Computed values

compound, system, method, remark, result
low-density amorphous InGaZnO₄ (4.75 g/cm³), "O atom (bonded to 1 In, 1 Ga and 1 Zn; 2.78 Å from the defect) at interstitial H (charge -1; as H on metal; nearest metals In at 1.8 Å, Ga at 2.8 Å, In at 3.1 Å, In at 3.1 Å and Zn at 3.2 Å)", DFT (r2SCAN), such values missed their lab check; a learned potential made the glass; usually not the lowest form at this charge, ¹⁷O NMR quadrupolar coupling parameter C_Q 5.21 MHz; EFG asymmetry parameter η 0.32
In-Ga-O in the amorphous phase (In:Ga at. ratio 1:1), "O atom (bonded to 3 In and 1 Ga; 3.19 Å from the defect) at interstitial H (charge -1; as a hydroxyl; nearest metals Ga at 2.4 Å, In at 2.6 Å, In at 2.7 Å, Ga at 2.8 Å and Ga at 2.9 Å)", HSE06 on r²SCAN geometries, "such values missed their lab check; a learned potential made the glass; the structure isn't a minimum in HSE06; metals trap two of the electrons, and in HSE06 such forms are almost never as stable as charge +1; includes a lasting rearrangement of the glass", ¹⁷O NMR quadrupolar coupling parameter C_Q -3.09 MHz
amorphous indium gallium zinc oxide with an atomic ratio of In:Ga:Zn = 2:1:2, "O atom (bonded to 2 In, 1 Ga and 1 Zn; 3.86 Å from the defect) at an O vacancy holding one H (charge -1; as H on metal; the missing O was bonded to 3 In and 1 Ga; nearest metals Ga at 1.6 Å, In at 2.2 Å, In at 2.4 Å, In at 2.5 Å and Ga at 3.4 Å)", HSE06 on r²SCAN geometries, "such values missed their lab check; a learned potential made the glass; it may ionize in a larger cell; metals trap two of the electrons, and in HSE06 such forms are almost never as stable as charge +1; includes a lasting rearrangement of the glass", ¹⁷O NMR quadrupolar coupling parameter C_Q 0.91 MHz
amorphous indium gallium zinc oxide with an atomic ratio of In:Ga:Zn = 3:1:1, "O atom (bonded to 4 In; 3.82 Å from the defect) at interstitial H (charge +1; as a hydroxyl; nearest metals In at 2.4 Å, In at 2.5 Å, In at 2.6 Å, Ga at 3.1 Å and In at 3.1 Å)", DFT (r2SCAN), such values missed their lab check; a learned potential made the glass, ¹⁷O NMR quadrupolar coupling parameter C_Q 2.58 MHz; EFG asymmetry parameter η 0.63
amorphous indium gallium zinc oxide with an atomic ratio of In:Ga:Zn = 4:2:3, "O atom (bonded to 2 In and 2 Ga at 1.92 to 2.39 Å), pristine structure from quench run 4", r²SCAN with semicore states, such values missed their lab check; a learned potential made the glass, ¹⁷O NMR quadrupolar coupling parameter C_Q 2.39 MHz
amorphous In-Zn oxide (In:Zn = 1:1), "O atom (bonded to 4 Zn at 1.89 to 1.98 Å), defect-free, quenched sample 1", DFT (r2SCAN), such values missed their lab check; a learned potential made the glass, ¹⁷O NMR quadrupolar coupling parameter C_Q 2.06 MHz; EFG asymmetry parameter η 0.51
amorphous indium gallium zinc oxide with an atomic ratio of In:Ga:Zn = 10:1:1, "O atom (bonded to 3 In and 1 Zn; 3.06 Å from the defect) at an O vacancy holding two H (charge 0; as two H on metals; the missing O was bonded to 4 In; nearest metals In at 2.1 Å, In at 2.2 Å, In at 2.3 Å, In at 2.3 Å and In at 3.4 Å)", HSE06 on r²SCAN geometries, such values missed their lab check; a learned potential made the glass, ¹⁷O NMR quadrupolar coupling parameter C_Q 2.71 MHz
amorphous In-Ga-Zn oxide (In:Ga:Zn = 1:1:2), "O atom (bonded to 2 In and 1 Ga; 3.53 Å from the defect) at interstitial H (charge -1; as a hydroxyl; nearest metals In at 2.5 Å, In at 2.6 Å, In at 2.8 Å, Zn at 2.8 Å and Ga at 3.0 Å)", LAK on r²SCAN geometries, "such values missed their lab check; a learned potential made the glass; metals trap two of the electrons, and in HSE06 such forms are almost never as stable as charge +1; includes a lasting rearrangement of the glass", ¹⁷O NMR quadrupolar coupling parameter C_Q 3.64 MHz
In-Ga-O in the amorphous phase (In:Ga at. ratio 3:1), "O atom (bonded to 1 In and 2 Ga at 1.87 to 2.19 Å), pristine structure from quench run 3", HSE06 on r²SCAN geometries, such values missed their lab check; a learned potential made the glass, ¹⁷O NMR quadrupolar coupling parameter C_Q -4.13 MHz
amorphous-phase Ga₂O₃, "O atom (bonded to 3 Ga; 3.63 Å from the defect) at an O vacancy holding one H (charge -1; as H on metal; the missing O was bonded to 3 Ga; nearest metals Ga at 1.8 Å, Ga at 1.9 Å, Ga at 2.4 Å, Ga at 3.3 Å and Ga at 3.6 Å)", HSE06 on r²SCAN geometries, "such values missed their lab check; a learned potential made the glass; metals trap two of the electrons, and in HSE06 such forms are almost never as stable as charge +1", ¹⁷O NMR quadrupolar coupling parameter C_Q 7.21 MHz
amorphous In-Ga-Zn oxide (In:Ga:Zn = 4:1:1), "O atom (of a hydroxyl; neighbours Ga at 2.00 Å (which has 6 O), In at 2.18 Å (6 O), In at 2.51 Å (6 O); H at 0.993 Å; 0.99 Å from the defect) at interstitial H (charge +1; as a hydroxyl; nearest metals Ga at 2.4 Å, In at 2.6 Å, In at 2.6 Å, In at 2.9 Å and Ga at 3.2 Å)", HSE06 on r²SCAN geometries, such values missed their lab check; a learned potential made the glass, ¹⁷O NMR quadrupolar coupling parameter C_Q -4.65 MHz; EFG asymmetry parameter η 0.10
In-Zn-O in the amorphous phase (In:Zn at. ratio 5:1), "O atom (bonded to 3 In and 1 Zn; 2.84 Å from the defect) at interstitial H (charge -1; as H on metal; nearest metals In at 1.9 Å, In at 2.3 Å, Zn at 2.6 Å, Zn at 2.9 Å and In at 3.2 Å)", HSE06 on r²SCAN geometries, such values missed their lab check; a learned potential made the glass; usually not the lowest form at this charge, ¹⁷O NMR quadrupolar coupling parameter C_Q -2.71 MHz
amorphous indium gallium zinc oxide with an atomic ratio of In:Ga:Zn = 1:2:1, "O atom (bonded to 3 In; 3.04 Å from the defect) at interstitial H (charge -1; as a hydroxyl; nearest metals Ga at 2.3 Å, In at 2.4 Å, Ga at 2.6 Å, Zn at 2.6 Å and In at 2.6 Å)", LAK on r²SCAN geometries, "such values missed their lab check; a learned potential made the glass; metals trap two of the electrons, and in HSE06 such forms are almost never as stable as charge +1; includes a lasting rearrangement of the glass", ¹⁷O NMR quadrupolar coupling parameter C_Q 4.75 MHz
In-Zn-O in the amorphous phase (In:Zn at. ratio 1:2), "O atom (bonded to 3 In; to 3 In and 1 Zn without the defect; 3.87 Å from the defect) at an O vacancy (charge +2; the missing O was bonded to 4 In; nearest metals In at 2.1 Å, In at 2.2 Å, In at 2.4 Å, In at 2.8 Å and Zn at 3.0 Å)", DFT (r2SCAN), such values missed their lab check; a learned potential made the glass; includes a lasting rearrangement of the glass, ¹⁷O NMR quadrupolar coupling parameter C_Q 3.44 MHz; EFG asymmetry parameter η 0.60
amorphous In-Ga-Zn oxide (In:Ga:Zn = 1:1:4), "O atom (bonded to 2 Ga and 1 Zn; 2.77 Å from the defect) at interstitial H (charge -1; as a hydroxyl; nearest metals Ga at 2.4 Å, Zn at 2.5 Å, Zn at 2.6 Å, Ga at 2.8 Å and Ga at 3.0 Å)", HSE06 on r²SCAN geometries, "such values missed their lab check; a learned potential made the glass; it may ionize in a larger cell; metals trap two of the electrons, and in HSE06 such forms are almost never as stable as charge +1", ¹⁷O NMR quadrupolar coupling parameter C_Q 5.38 MHz
In-Zn-O in the amorphous phase (In:Zn at. ratio 1:3), "O atom (bonded to 2 In and 2 Zn at 1.94 to 2.18 Å), pristine structure from quench run 2", r²SCAN with semicore states, such values missed their lab check; a learned potential made the glass, ¹⁷O NMR quadrupolar coupling parameter C_Q 2.31 MHz
amorphous indium gallium zinc oxide with an atomic ratio of In:Ga:Zn = 1:3:6, "O atom (bonded to 3 Zn; to 4 Zn without the defect; 3.87 Å from the defect) at interstitial H (charge -1; as a hydroxyl; nearest metals Ga at 2.3 Å, Zn at 2.4 Å, Zn at 2.5 Å, Zn at 2.6 Å and Zn at 2.6 Å)", DFT (r2SCAN), "such values missed their lab check; a learned potential made the glass; metals trap two of the electrons, and in HSE06 such forms are almost never as stable as charge +1; includes a lasting rearrangement of the glass", ¹⁷O NMR quadrupolar coupling parameter C_Q -1.81 MHz; EFG asymmetry parameter η 0.28
amorphous indium gallium zinc oxide with an atomic ratio of In:Ga:Zn = 1:3:2, "O atom (bonded to 2 In and 2 Ga; 2.42 Å from the defect) at an O vacancy holding two H (charge 0; as two H on metals; the missing O was bonded to 1 In, 1 Ga and 2 Zn; nearest metals Zn at 1.7 Å, Ga at 1.9 Å, Zn at 2.3 Å, In at 2.4 Å and Zn at 3.5 Å)", LAK on r²SCAN geometries, such values missed their lab check; a learned potential made the glass, ¹⁷O NMR quadrupolar coupling parameter C_Q -1.48 MHz
amorphous indium gallium zinc oxide with an atomic ratio of In:Ga:Zn = 2:2:1, "O atom (bonded to 1 In, 1 Ga and 1 Zn at 1.84 to 2.05 Å) (the higher in coupling of 2 such), pristine structure from quench run 6", DFT (r2SCAN), such values missed their lab check; a learned potential made the glass, ¹⁷O NMR quadrupolar coupling parameter C_Q 5.44 MHz; EFG asymmetry parameter η 0.54
amorphous indium gallium zinc oxide with an atomic ratio of In:Ga:Zn = 2:1:1, "O atom (bonded to 1 In, 1 Ga and 1 Zn; 3.93 Å from the defect) at an O vacancy (charge +2; the missing O was bonded to 1 In, 2 Ga and 1 Zn; nearest metals Ga at 2.1 Å, Ga at 2.2 Å, In at 2.7 Å, Ga at 3.0 Å and Zn at 3.1 Å)", DFT (r2SCAN), such values missed their lab check; a learned potential made the glass; includes a lasting rearrangement of the glass, ¹⁷O NMR quadrupolar coupling parameter C_Q 4.59 MHz; EFG asymmetry parameter η 0.26
amorphous In-Ga-Zn oxide (In:Ga:Zn = 2:3:1), "O atom (bonded to 1 In and 2 Ga at 1.83 to 2.19 Å), defect-free, quenched sample 1", DFT (r2SCAN), such values missed their lab check; a learned potential made the glass, ¹⁷O NMR quadrupolar coupling parameter C_Q 5.74 MHz; EFG asymmetry parameter η 0.76
In-Ga-O in the amorphous phase (In:Ga at. ratio 2:1), "O atom (neighbours Ga at 1.89 Å (which has 4 O), Ga at 1.94 Å (4 O), In at 2.39 Å (6 O); 3.24 Å from the defect) at an O vacancy (charge 0; the missing O was bonded to 1 In and 2 Ga; nearest metals In at 1.7 Å, Ga at 1.8 Å, Ga at 2.5 Å, Ga at 3.3 Å and In at 3.4 Å)", DFT (r2SCAN), such values missed their lab check; a learned potential made the glass; includes a lasting rearrangement of the glass, ¹⁷O NMR quadrupolar coupling parameter C_Q -4.30 MHz; EFG asymmetry parameter η 0.84
Ga-Zn-O in the amorphous phase (Ga:Zn at. ratio 1:1), "O atom (bonded to 4 Zn; 3.24 Å from the defect) at an O vacancy holding two H (charge 0; as two H on metals; the missing O was bonded to 2 Ga and 1 Zn; nearest metals Ga at 1.8 Å, Zn at 1.9 Å, Ga at 2.2 Å, Zn at 3.2 Å and Ga at 3.2 Å)", DFT (r2SCAN), such values missed their lab check; a learned potential made the glass, ¹⁷O NMR quadrupolar coupling parameter C_Q 3.02 MHz; EFG asymmetry parameter η 0.28